r2SCAN+D3(BJ)-ATM gives a neutral Fᵢ center in Ga2 N3 Sc1 (space group P6₃mc, hexagonal) (48-atom simulation cell, with respect to the elemental phases) a defect formation energy of -1.19 eV. DFT-PBEsol gives a neutral Vac_O center (site 2 of 4) in In1 O7 Sc1 Si2 (space group C2, monoclinic) (33-atom simulation cell, with respect to the elemental phases) a defect formation energy of 4.89 eV. PBE+D3(BJ) gives a neutral Vac_W center (site 2 of 4) in S1 Se7 W4 (space group P3m1, trigonal) (36-atom simulation cell, with respect to the elemental phases) a defect formation energy of 4.87 eV. SevenNet-l3i5 (machine-learned potential) gives a neutral Hf_Cd center in Cd1 Hf1 O3 (space group R32, rhombohedral) (30-atom simulation cell, with respect to the elemental phases) a defect formation energy of -3.53 eV. PET-OMAD-S (machine-learned potential) predicts that a neutral N interstitial in HfTi3N4 (space group R-3m) (32-atom cell, from the pure elements) has a defect formation energy of 4.36 eV. DFT-PBEsol gives a neutral Vac_O center (next to 3 Mg and 1 Ti) in inverse spinel Mg₂TiO₄ (space group Imma, orthorhombic) (28-atom simulation cell, with respect to the elemental phases) (remark: doubtful: it includes the strain energy of another functional's geometry) a defect formation energy of 6.31 eV. DFT (LDA) predicts that a neutral Sb vacancy (site 1 of 2) in Sb2As2Se3Te3 (space group Cm) (30-atom cell, from the pure elements) (remark: doubtful: it includes the strain energy of another functional's geometry) has a defect formation energy of 1.99 eV. optB88-vdW gives a neutral Vac_Mo center in Mo1 Te4 W1 (space group P2₁/m, monoclinic) (24-atom simulation cell, with respect to the elemental phases) (remark: doubtful: it includes the strain energy of another functional's geometry) a defect formation energy of 1.73 eV. DFT (LDA) gives a neutral Zn-on-Cd antisite in CdZn3S4 (space group P-43m) (32-atom cell, from the pure elements) (remark: doubtful: it includes the strain energy of another functional's geometry) a defect formation energy of -0.10 eV. DFT (LDA) predicts that a neutral Sb_Ga center (site 1 of 2) in Al2 Ga2 In1 Sb5 (space group Cm, monoclinic) (30-atom simulation cell, with respect to the elemental phases) (remark: doubtful: it includes the strain energy of another functional's geometry) has a defect formation energy of 1.59 eV. DFT-PBEsol predicts that a neutral Mo_V center in Mo1 N2 V1 (space group P3̄m1, trigonal) (36-atom simulation cell, with respect to the elemental phases) has a defect formation energy of 1.53 eV. DFT-PBEsol gives a neutral Nᵢ center in rutile IrO₂ (supercell of 24 atoms, under oxygen-rich conditions) a defect formation energy of 3.62 eV.